Relaxed structures from a DFT study of interstitial O near the interface of amorphous ZrO2 on amorphous Al2O3

They can include metastable forms and reference structures, such as a clean host or a free molecule. Learned potentials proposed many of the starting structures, and made any amorphous part.

A periodic cell (Al52O159Zr40, charge +1, net moment 1 μB), relaxed in HSE06:
251
Lattice="11 0 0 0 11 0 0 0 23.5601" pbc="T T T"
Al 3.272 7.142 0.106
O 0.703 4.518 0.161
Zr 0.012 6.562 0.173
Zr 4.615 2.236 0.438
O 7.132 7.302 0.441
Zr 1.103 9.467 0.407
O 9.61 3.087 0.534
O 2.291 0.15 0.603
O 3.721 5.413 0.563
Zr 8.129 1.792 0.846
O 10.098 8.283 1.064
Zr 8.051 8.928 1.073
Zr 4.474 9.982 1.071
O 1.664 7.556 1.268
O 4.37 7.757 1.445
O 8.585 10.946 1.428
O 7.399 5.018 1.586
O 0.854 1.951 1.688
O 6.31 9.816 1.758
Zr 5.302 5.754 1.917
O 4.347 1.052 2
O 4.978 3.644 2.012
O 10.211 5.858 2.111
Zr 0 3.818 2.175
O 0.744 9.801 2.397
O 6.959 1.608 2.608
O 3.306 9.848 2.709
Zr 2.059 0.577 2.776
O 1.588 4.324 3.114
Zr 10.621 8.046 3.077
O 8.48 8.933 3.121
Zr 2.952 7.907 3.248
Zr 8.262 5.33 3.388
O 3.902 6.112 3.381
O 6.631 6.684 3.384
Zr 7.401 10.764 3.449
Zr 5.168 2.355 3.596
O 9.466 3.591 3.558
O 1.224 7.083 3.911
O 3.282 1.562 4.12
O 9.038 0.705 4.214
O 6.938 3.918 4.217
O 9.363 6.934 4.389
O 0.964 0.709 4.475
O 6.051 9.557 4.467
Zr 2.675 4.952 4.636
O 4.412 3.878 4.7
Zr 7.445 7.929 4.873
Zr 8.34 2.487 5.003
O 10.865 8.939 4.979
O 6.459 1.438 5.146
O 3.438 8.361 5.14
Zr 10.378 10.812 5.529
O 1.814 3.363 5.66
O 7.497 5.97 5.726
O 8.454 9.632 5.661
Zr 2.314 1.371 5.97
Zr 5.822 4.726 5.995
Zr 10.887 7.126 6.068
Zr 4.765 9.413 6.138
O 1.581 5.893 6.152
O 4.123 0.373 6.288
O 10.007 1.92 6.276
O 10.186 5.158 6.296
O 4.137 5.869 6.413
O 7.724 3.449 6.688
O 6.491 8.298 6.652
O 1.255 10.845 6.778
O 4.869 3.228 7.188
Zr 0.72 4.091 7.203
Zr 5.739 1.379 7.389
O 1.088 8.064 7.445
Zr 8.488 5.22 7.522
O 7.765 0.775 7.629
Zr 2.861 6.861 7.641
Zr 7.797 9.677 7.575
O 9.893 10.434 7.58
O 9.386 7.29 7.661
O 1.571 2.295 7.916
O 5.805 10.332 7.912
O 6.417 5.24 7.989
O 3.764 8.687 7.961
Zr 9.524 1.595 8.248
O 10.014 3.694 8.4
Zr 0.705 9.849 8.437
O 1.504 5.427 8.532
O 3.989 0.98 8.879
Zr 5.096 4.157 9.034
O 6.16 2.324 9.178
O 4.012 5.992 9.344
O 10.951 0.706 9.52
O 8.645 5.548 9.546
O 8.366 9.219 9.498
Zr 4.29 10.041 9.491
Zr 2.258 1.745 9.772
O 3.202 3.613 9.799
O 2.166 10.421 9.757
Zr 9.472 7.406 9.891
O 8.935 2.194 10.119
O 0.039 8.71 10.058
O 5.751 8.444 10.176
O 2.282 7.402 10.268
Zr 2.109 5.297 10.45
O 0.815 3.702 10.628
Zr 9.664 4.042 10.594
O 5.828 10.843 10.679
Zr 4.304 7.307 10.946
O 5.645 3.897 11.003
Zr 5.654 1.771 11.054
O 10.707 6.076 11.065
Zr 7.292 9.547 11.19
O 3.734 1.53 11.434
O 3.606 9.172 11.413
Zr 10.158 0.846 11.453
O 8.392 7.721 11.576
Zr 1.53 8.99 11.553
O 1.31 1.433 11.72
O 6.048 6.056 11.663
O 8.199 0.325 11.888
O 8.419 4.499 12.166
O 3.273 5.953 12.186
O 10.2 2.697 12.259
Al 6.724 4.145 12.34
O 10.928 10.12 12.315
Al 0.9 3.146 12.353
O 6.033 7.042 12.509
O 6.676 2.352 12.718
Al 10.875 6.282 12.834
Al 2.767 1.238 12.898
O 1.191 7.488 13.003
O 0.737 4.775 13.177
O 7.24 9.146 13.226
Al 7.795 7.415 13.271
O 2.099 10.509 13.381
Al 8.08 1.429 13.482
O 2.226 2.885 13.535
O 9.261 6.37 13.73
Al 2.819 6.634 13.805
O 4.244 0.691 13.881
O 9.773 0.771 13.867
O 6.742 4.806 13.985
Al 0.298 10.717 14.056
Al 8.53 4.646 14.172
O 3.571 8.244 14.174
Al 3.536 10.039 14.398
O 8.653 2.893 14.464
O 7.007 0.541 14.642
O 4.47 5.995 14.678
Al 1.544 4.077 14.819
Al 6.947 9.766 14.839
Al 5.444 1.308 14.987
O 6.881 7.399 14.971
O 0.828 1.222 15.078
Al 10.205 2.159 15.075
O 2.008 5.819 15.231
Al 4.967 7.653 15.214
Al 5.526 4.757 15.255
O 5.244 9.587 15.379
O 10.825 9.689 15.418
O 5.281 3.011 15.469
O 10.827 3.889 15.458
O 8.255 9.274 15.91
O 2.988 10.731 15.945
O 8.454 5.261 15.999
Al 2.156 1.313 16.23
O 2.368 3.166 16.17
Al 8.238 7.42 16.198
O 9.998 7.14 16.437
O 9.649 1.289 16.521
Al 10.238 5.213 16.621
Al 9.38 10.495 16.57
Al 0.086 8.51 16.706
O 5.203 0.932 16.789
O 4.448 7.558 16.889
Al 2.2 6.233 16.981
O 5.892 4.907 17.07
Al 4.362 10.324 17.096
Al 5.507 2.631 17.241
O 1.656 7.929 17.336
O 7.254 2.872 17.549
Al 7.683 4.674 17.531
O 0.697 5.508 17.55
O 7.391 7.245 17.75
Al 8.544 1.72 17.787
O 10.392 9.759 17.837
O 8.051 0.047 17.859
O 2.507 1.522 17.932
Al 2.548 3.374 17.956
O 3.207 5.208 18.019
O 9.571 4.369 18.111
Al 5.683 7.791 18.076
O 5.643 9.565 18.182
O 3.058 10.086 18.396
O 4.409 3.185 18.546
Al 4.902 5.065 18.624
Al 2.184 8.671 18.872
Al 7.041 10.245 19.005
O 1.178 3.556 19.132
Al 0.157 5.059 19.243
O 7.623 5.136 19.265
O 9.133 2.101 19.366
O 5.331 6.665 19.367
Al 2.684 0.511 19.465
Al 8.032 6.948 19.508
Al 10.718 10.398 19.457
O 9.765 6.839 19.686
O 0.872 0.654 19.768
Al 8.817 3.871 19.811
O 7.69 8.825 19.78
O 0.712 8.995 19.831
O 1.157 6.252 20.159
O 3.06 7.94 20.185
O 6.701 0.466 20.298
Al 1.006 2.336 20.408
O 5.305 4.481 20.409
O 2.763 2.027 20.452
Al 3.971 3.252 20.598
Al 0.042 7.561 20.608
O 9.446 10.812 20.579
Al 8.264 1.323 20.752
O 10.274 4.249 20.753
O 3.738 10.649 20.776
Al 2.699 6.328 21.037
O 7.833 3.082 21.09
Al 5.697 6.092 21.187
O 7.269 6.931 21.21
O 2.969 4.539 21.368
Al 3.952 8.893 21.417
Al 5.264 0.291 21.463
Al 7.237 8.658 21.489
O 5.057 2.255 21.607
O 5.659 9.373 21.694
Al 6.374 3.46 21.894
O 4.309 6.962 21.956
O 0.441 2.418 22.111
O 0.057 8.063 22.312
Al 9.514 10.65 22.336
O 8.459 1.036 22.51
Al 10.328 3.855 22.577
O 6.337 5.07 22.603
O 8.399 9.322 22.617
O 1.931 6.355 22.674
O 9.392 5.494 22.957
Al 2.467 4.551 23.133
O 3.108 8.937 23.07
O 0.049 10.956 23.087
O 5.058 0.349 23.232
Al 1.247 1.538 23.518
O 6.563 2.685 23.535
O 2.748 2.777 23.452
Al 7.715 5.726 23.511

A periodic cell (Al52O159Zr40), relaxed in HSE06:
251
Lattice="11 0 0 0 11 0 0 0 23.5601" pbc="T T T"
Al 3.288 7.127 0.076
O 0.703 4.504 0.161
Zr 0.02 6.548 0.182
Zr 4.622 2.246 0.438
Zr 1.096 9.457 0.388
O 9.599 3.082 0.529
O 3.74 5.405 0.547
O 7.093 7.222 0.543
O 2.285 0.144 0.581
Zr 8.115 1.787 0.812
Zr 8.019 8.891 1.034
Zr 4.459 9.978 1.037
O 10.07 8.27 1.056
O 1.648 7.551 1.268
O 4.36 7.757 1.425
O 8.551 10.933 1.419
O 7.412 4.964 1.615
O 0.85 1.948 1.68
O 6.292 9.79 1.727
Zr 5.329 5.779 1.908
O 4.333 1.062 1.997
O 4.985 3.659 2.017
O 10.212 5.847 2.115
Zr 10.987 3.811 2.181
O 0.736 9.8 2.381
O 6.944 1.617 2.59
O 3.298 9.854 2.679
Zr 2.064 0.583 2.76
O 1.577 4.329 3.113
Zr 10.613 8.057 3.062
O 8.47 8.93 3.098
Zr 2.945 7.916 3.226
Zr 8.26 5.328 3.411
O 3.902 6.128 3.372
O 6.628 6.682 3.391
Zr 7.404 10.768 3.385
Zr 5.161 2.383 3.605
O 9.46 3.589 3.572
O 1.224 7.083 3.905
O 3.272 1.59 4.108
O 9.008 0.702 4.23
O 6.931 3.934 4.236
O 9.365 6.95 4.389
O 0.96 0.728 4.457
O 6.075 9.598 4.457
Zr 2.658 4.989 4.628
O 4.396 3.91 4.716
Zr 7.445 7.953 4.872
Zr 8.313 2.494 5.026
O 10.883 8.961 4.954
O 3.454 8.416 5.098
O 6.431 1.491 5.171
Zr 10.381 10.825 5.519
O 1.805 3.396 5.651
O 7.49 5.994 5.734
O 8.495 9.601 5.677
Zr 2.311 1.405 5.954
Zr 5.797 4.771 6.016
Zr 10.887 7.143 6.053
Zr 4.758 9.457 6.13
O 1.583 5.93 6.155
O 4.124 0.421 6.284
O 10.007 1.944 6.273
O 10.185 5.169 6.284
O 4.134 5.915 6.468
O 6.478 8.339 6.643
O 7.728 3.471 6.707
O 1.265 10.871 6.759
O 4.864 3.266 7.216
Zr 0.718 4.122 7.198
Zr 5.719 1.419 7.435
O 1.085 8.11 7.42
Zr 8.487 5.242 7.527
O 7.758 0.823 7.638
Zr 7.788 9.723 7.564
O 9.902 10.479 7.575
Zr 2.836 6.925 7.706
O 9.401 7.28 7.655
O 1.567 2.325 7.901
O 3.76 8.752 7.94
O 5.803 10.371 7.917
O 6.417 5.269 7.996
Zr 9.536 1.624 8.245
O 10.003 3.731 8.419
Zr 0.722 9.892 8.425
O 1.52 5.441 8.512
O 3.965 0.991 8.867
Zr 5.097 4.201 9.056
O 6.142 2.397 9.251
O 4.102 6.042 9.433
O 10.989 0.747 9.503
O 8.361 9.255 9.453
Zr 4.312 10.046 9.521
O 8.594 5.575 9.56
Zr 2.268 1.802 9.757
O 3.194 3.661 9.774
O 2.177 10.417 9.797
Zr 9.459 7.439 9.871
O 0.025 8.738 10.008
O 8.944 2.187 10.126
O 2.259 7.437 10.103
O 5.784 8.519 10.156
Zr 2.092 5.367 10.448
O 0.795 3.758 10.629
Zr 9.599 4.061 10.614
O 5.835 10.954 10.686
Zr 4.5 7.26 11.042
O 5.584 4.024 11.112
O 10.637 6.089 11.07
Zr 5.651 1.881 11.152
Zr 7.302 9.624 11.167
O 3.73 1.618 11.43
O 3.648 9.086 11.403
Zr 10.226 0.881 11.454
Zr 1.551 8.971 11.459
O 8.453 7.845 11.557
O 1.315 1.483 11.704
O 8.267 0.326 11.928
O 3.129 6.072 12.11
O 8.235 4.461 12.172
O 6.175 6.54 12.188
O 10.19 2.766 12.259
Al 6.508 4.807 12.329
O 0.009 10.147 12.26
Al 0.894 3.217 12.361
Al 10.765 6.301 12.84
Al 2.755 1.247 12.888
O 6.527 2.088 12.978
O 1.063 7.546 12.97
Al 7.568 7.334 13.072
O 6.988 9.079 13.123
O 0.765 4.855 13.171
O 2.137 10.547 13.428
Al 8.181 1.321 13.525
O 2.192 2.873 13.548
O 9.109 6.327 13.68
Al 2.588 6.757 13.729
O 4.306 0.64 13.76
O 9.899 0.778 13.83
Al 8.434 4.545 14.14
O 6.626 4.617 14.109
O 3.508 8.283 14.142
Al 0.365 10.684 14.062
O 4.278 6.057 14.303
Al 5.71 1.405 14.41
Al 3.61 10.077 14.427
O 8.686 2.816 14.476
O 7.12 0.368 14.694
Al 1.68 4.147 14.829
O 4.006 4.742 14.804
Al 6.909 9.592 14.819
O 6.778 7.354 14.884
O 0.88 1.165 15.145
Al 10.29 2.138 15.101
Al 4.895 7.602 15.139
O 1.905 5.962 15.236
O 10.911 3.856 15.443
Al 5.551 4.284 15.44
O 5.218 9.486 15.405
O 10.845 9.623 15.381
O 5.397 2.526 15.74
O 8.27 9.133 15.845
O 8.465 5.189 15.966
O 3.203 10.89 15.975
Al 8.239 7.263 16.062
O 2.396 3.178 16.202
Al 2.211 1.357 16.252
O 10.015 7.057 16.376
O 9.664 1.216 16.495
Al 10.307 5.178 16.589
Al 9.337 10.407 16.55
Al 0.083 8.44 16.675
O 4.332 7.195 16.758
Al 2.321 6.248 16.983
O 5.911 4.815 17.101
Al 4.33 10.292 17.257
O 1.651 7.909 17.357
Al 5.603 2.262 17.528
O 0.764 5.483 17.546
Al 7.706 4.681 17.555
O 7.373 7.068 17.64
O 7.311 2.829 17.66
O 5.418 0.582 17.823
Al 8.598 1.648 17.791
O 10.384 9.689 17.808
O 8.05 10.983 17.813
Al 5.619 7.511 17.928
O 2.53 1.53 17.96
Al 2.544 3.373 17.983
O 9.602 4.38 18.111
O 3.213 5.132 18.091
O 5.497 9.218 18.112
O 2.938 10.058 18.403
O 4.435 3.109 18.628
Al 4.918 4.916 18.657
Al 6.751 10.31 18.794
Al 2.108 8.639 18.904
O 1.159 3.515 19.144
Al 0.167 5.024 19.214
O 7.638 5.116 19.296
O 5.309 6.539 19.33
O 9.203 2.037 19.37
Al 10.676 10.358 19.427
Al 2.66 0.495 19.474
Al 7.986 6.986 19.452
O 7.566 8.879 19.615
O 0.836 0.621 19.74
O 9.708 6.904 19.678
Al 8.815 3.822 19.8
O 0.67 8.978 19.87
O 1.108 6.232 20.177
O 3.039 7.904 20.175
O 6.685 0.399 20.306
Al 0.955 2.29 20.404
O 2.711 1.985 20.504
O 5.312 4.423 20.474
Al 3.939 3.2 20.62
Al 10.991 7.542 20.625
O 9.435 10.751 20.586
Al 8.25 1.245 20.718
O 10.255 4.232 20.755
O 3.73 10.62 20.755
O 7.798 3.003 21.028
Al 2.679 6.298 21.017
Al 5.718 6.083 21.17
O 7.229 7.01 21.153
Al 7.211 8.755 21.333
O 2.949 4.517 21.361
Al 3.944 8.867 21.393
Al 5.249 0.276 21.459
O 5.036 2.218 21.62
O 5.627 9.372 21.723
Al 6.36 3.453 21.842
O 4.309 6.94 21.935
O 0.42 2.397 22.117
O 0.051 8.049 22.33
Al 9.497 10.612 22.334
O 8.453 1.01 22.497
Al 10.328 3.846 22.572
O 6.406 5.068 22.569
O 8.35 9.292 22.583
O 1.934 6.341 22.672
O 9.397 5.489 22.965
Al 2.469 4.543 23.131
O 3.094 8.92 23.051
O 0.026 10.934 23.093
O 5.055 0.355 23.236
Al 1.247 1.536 23.51
O 6.562 2.698 23.509
O 2.747 2.774 23.456
Al 7.732 5.682 23.55

A periodic cell (Al52O159Zr40), relaxed in HSE06:
251
Lattice="11 0 0 0 11 0 0 0 23.5601" pbc="T T T"
Al 3.285 7.132 0.079
O 0.709 4.508 0.161
Zr 0.024 6.549 0.174
Zr 4.613 2.24 0.434
Zr 1.098 9.456 0.4
O 9.607 3.08 0.531
O 3.731 5.4 0.541
O 7.14 7.267 0.5
O 2.285 0.142 0.596
Zr 8.115 1.797 0.838
Zr 4.466 9.98 1.049
O 10.099 8.265 1.067
Zr 8.056 8.912 1.064
O 1.675 7.544 1.249
O 4.373 7.745 1.426
O 8.571 10.947 1.433
O 7.408 4.976 1.608
O 0.85 1.942 1.688
O 6.305 9.802 1.73
Zr 5.305 5.749 1.91
O 4.344 1.05 1.996
O 4.973 3.643 2.018
O 10.228 5.846 2.112
Zr 10.993 3.81 2.18
O 0.747 9.773 2.396
O 6.946 1.608 2.602
O 3.307 9.841 2.687
Zr 2.049 0.563 2.775
O 1.572 4.296 3.14
Zr 10.616 8.011 3.084
O 8.473 8.919 3.115
Zr 2.94 7.888 3.207
Zr 8.242 5.298 3.421
O 3.888 6.091 3.359
O 6.616 6.653 3.392
Zr 7.385 10.754 3.413
Zr 5.147 2.355 3.599
O 9.459 3.565 3.567
O 1.227 7.047 3.883
O 3.244 1.586 4.102
O 9.009 0.661 4.239
O 6.928 3.895 4.242
O 9.352 6.908 4.391
O 6.062 9.544 4.449
O 0.955 0.674 4.485
Zr 2.663 4.958 4.648
O 4.4 3.877 4.713
Zr 7.439 7.911 4.873
Zr 8.33 2.458 5.02
O 10.874 8.907 4.982
O 6.437 1.431 5.143
O 3.423 8.346 5.088
Zr 10.362 10.775 5.55
O 1.822 3.357 5.693
O 7.491 5.94 5.74
O 8.467 9.558 5.689
Zr 2.296 1.351 5.973
Zr 5.801 4.715 6.027
Zr 10.866 7.119 6.104
Zr 4.743 9.384 6.101
O 4.109 0.34 6.191
O 1.572 5.898 6.168
O 9.997 1.882 6.286
O 10.18 5.142 6.31
O 4.13 5.874 6.418
O 6.464 8.26 6.634
O 7.737 3.413 6.708
O 1.231 10.834 6.801
O 4.859 3.21 7.208
Zr 0.709 4.075 7.229
Zr 5.705 1.333 7.345
Zr 8.483 5.194 7.543
O 1.058 8.052 7.486
O 7.742 0.735 7.608
Zr 7.766 9.634 7.585
O 9.865 10.389 7.585
Zr 2.85 6.842 7.673
O 9.375 7.269 7.671
O 1.529 2.274 7.946
O 3.715 8.688 7.911
O 5.774 10.3 7.852
O 6.412 5.193 8.017
Zr 9.476 1.582 8.257
O 9.996 3.678 8.407
O 1.489 5.416 8.545
Zr 0.673 9.851 8.469
O 3.91 0.903 8.715
Zr 5.115 4.091 9.086
O 6.12 2.207 9.161
O 4.002 5.946 9.363
O 8.294 9.157 9.525
Zr 4.261 10.007 9.456
O 10.796 0.63 9.565
O 8.653 5.542 9.564
Zr 2.371 1.758 9.748
O 2.148 10.397 9.793
O 3.209 3.613 9.855
Zr 9.503 7.397 9.909
O 5.68 8.34 9.972
O 8.842 2.232 10.107
O 0.046 8.703 10.094
O 2.292 7.4 10.284
Zr 2.063 5.314 10.478
O 5.891 10.752 10.549
O 0.774 3.728 10.619
Zr 9.634 4.038 10.622
O 5.815 3.778 10.966
Zr 4.334 7.219 10.995
Zr 6.015 1.665 11.094
O 10.722 6.065 11.079
Zr 7.06 9.222 11.145
O 3.979 1.462 11.352
O 3.675 9.138 11.402
Zr 10.044 0.826 11.482
O 1.435 1.461 11.633
O 8.488 7.711 11.609
Zr 1.572 9.013 11.564
O 6.027 6.049 11.659
O 7.99 0.647 11.93
O 10.239 2.656 12.244
O 8.37 4.437 12.217
O 3.216 5.916 12.205
Al 0.942 3.121 12.318
O 10.952 10.177 12.316
Al 6.612 4.401 12.367
O 6.09 7.272 12.421
Al 2.886 1.247 12.78
Al 10.873 6.281 12.85
O 6.442 2.453 13.028
O 1.181 7.501 13.003
O 0.726 4.75 13.174
O 7.309 9.237 13.233
Al 7.768 7.451 13.287
O 2.155 10.539 13.36
O 2.286 2.881 13.49
Al 8.111 1.487 13.564
O 9.254 6.366 13.733
O 4.302 0.716 13.83
Al 2.818 6.654 13.816
O 9.773 0.772 13.881
O 6.733 4.857 14.074
Al 0.343 10.753 14.058
Al 8.515 4.67 14.19
O 3.565 8.269 14.163
Al 5.603 1.688 14.44
Al 3.606 10.085 14.41
O 8.694 2.925 14.489
O 7.009 0.625 14.711
O 4.456 5.995 14.659
Al 1.564 4.089 14.793
Al 6.944 9.85 14.845
O 6.899 7.411 14.974
O 0.847 1.254 15.075
Al 10.241 2.182 15.104
O 1.996 5.84 15.222
Al 4.98 7.666 15.174
Al 5.498 4.787 15.328
O 5.257 9.574 15.365
O 10.857 9.716 15.411
O 10.864 3.895 15.483
O 5.249 3.006 15.558
O 8.257 9.31 15.905
O 3.063 10.809 15.937
O 8.486 5.265 16.016
O 2.404 3.206 16.145
Al 2.204 1.361 16.203
Al 8.246 7.459 16.196
O 10.006 7.17 16.431
O 9.652 1.308 16.53
Al 10.259 5.232 16.626
Al 9.387 10.515 16.578
Al 0.101 8.533 16.694
O 4.42 7.494 16.845
Al 2.237 6.267 16.968
O 5.908 4.992 17.09
Al 4.378 10.365 17.152
O 5.268 0.848 17.267
Al 5.514 2.513 17.301
O 1.662 7.952 17.334
O 7.257 2.916 17.55
Al 7.682 4.714 17.54
O 0.722 5.54 17.547
O 7.4 7.242 17.746
Al 8.521 1.731 17.781
O 10.408 9.773 17.833
O 8.069 0.05 17.866
O 2.474 1.568 17.918
Al 2.545 3.41 17.942
O 3.21 5.222 18.018
Al 5.658 7.72 18.034
O 9.604 4.409 18.139
O 5.608 9.461 18.197
O 3.017 10.103 18.387
O 4.407 3.221 18.569
Al 4.905 5.051 18.625
Al 2.168 8.688 18.877
Al 6.976 10.263 18.951
O 1.185 3.579 19.135
Al 0.16 5.074 19.231
O 7.638 5.158 19.281
Al 2.683 0.537 19.435
O 9.122 2.115 19.358
O 5.314 6.646 19.369
Al 8.035 6.984 19.504
Al 10.715 10.416 19.454
O 9.762 6.872 19.702
O 0.869 0.672 19.758
Al 8.824 3.883 19.815
O 7.702 8.872 19.753
O 0.705 9.014 19.846
O 1.152 6.265 20.159
O 3.056 7.947 20.178
O 6.699 0.462 20.295
Al 1.01 2.349 20.401
O 5.339 4.474 20.438
O 2.763 2.031 20.451
Al 3.983 3.249 20.568
Al 0.045 7.576 20.618
O 9.459 10.835 20.591
Al 8.258 1.323 20.742
O 10.283 4.254 20.762
O 3.737 10.657 20.76
Al 2.704 6.328 21.019
O 7.843 3.087 21.099
Al 5.711 6.103 21.186
O 7.258 6.977 21.197
O 2.979 4.539 21.346
Al 5.257 0.307 21.45
Al 7.237 8.707 21.446
Al 3.951 8.908 21.399
O 5.059 2.255 21.598
O 5.653 9.386 21.701
Al 6.369 3.479 21.874
O 4.311 6.964 21.948
O 0.441 2.413 22.109
O 0.075 8.069 22.326
Al 9.506 10.658 22.341
O 8.436 1.032 22.512
Al 10.33 3.849 22.574
O 6.363 5.087 22.607
O 8.398 9.318 22.612
O 1.935 6.343 22.66
O 9.397 5.491 22.967
Al 2.471 4.543 23.112
O 3.107 8.935 23.058
O 0.036 10.956 23.104
O 5.048 0.359 23.224
O 2.745 2.772 23.445
Al 1.243 1.533 23.516
O 6.553 2.7 23.528
Al 7.73 5.702 23.546
